When Mg on the Ag site (Mg(Ag)) in orthorhombic intermetallic Au2Ag [Fddd] (substitution level 1/8) is calculated with r2SCAN, the energy of substitution is -1.29 eV.
When monoclinic Na3InP2O8 [C2/m] is calculated with GW (G0W0 from r²SCAN), the theoretical maximum bandgap in the neighbourhood of the Fermi energy is 6.367 eV and the theoretical gap between the highest occupied and lowest unoccupied levels is 6.367 eV.
We ran r2SCAN on a neutral vacant Nb site (Va(Nb)) (8-fold site) in orthorhombic intermetallic Ti4Nb3Pd [Pmmm] (simulation box of 32 atoms) and found that its electronic density of states near the Fermi level (within about 0.4 eV) is 1.264 states/eV per atom.
When the monoclinic Pd3AsSe (0 0 1) surface [C2/m] (6.4 Å thin film) is calculated with HSE06, the theoretical electronic band gap is 0.00 eV.
When tetragonal Rb2VF2Br4 [I4/mmm] is calculated with r2SCAN (remark: doubtful), the CBM effective mass is 8.26 m_e.
When the (0 1 0) facet of orthorhombic scandium gallium nitride (Sc4GaN5) [Immm] (6.7 Å thin film) is calculated with HSE06 (remark: doubtful: it includes the strain energy of another functional's geometry), the surface energy γ is 1.19 J m⁻².
When NiAuSn2 [Pmmn] is calculated with mTASK, the electronic density of states near the Fermi level (within about 0.2 eV) is 0.377 states/eV per atom.
When Bi on the Se site (Bi(Se)) (site 6 of 6) in triclinic indium selenide (InSe3) [P1] (with 2.78% bismuth) is calculated with r²SCAN+rVV10, the net μ_spin per cell is 1 Bohr magnetons and the maximum spin magnetic moment on a single atom is 0.313 Bohr magnetons.
When a neutral vacant In site (Va(In)) in cubic intermetallic NbMn4In [F-43m] (simulation box of 24 atoms) is calculated with r2SCAN (remark: doubtful), the net μ_spin per cell is 52.25 Bohr magnetons.
We ran HISS+SOC on NbWMo [C2/m] and found that its theoretical electronic band gap is 0.00 eV.
When a neutral Ti vacancy in ZnTiF6 [P-31c] (48-atom cell) is calculated with r2SCAN, the net μ_spin per cell is 4 Bohr magnetons and the maximum spin magnetic moment on a single atom is 0.837 Bohr magnetons.
When Si on the O site (Si(O)) in scheelite-type CaMoO4 [I41/a] (substitution level 1/16) is calculated with PBEsol (remark: doubtful: the cell isn't fully relaxed), the energy of substitution is 6.78 eV.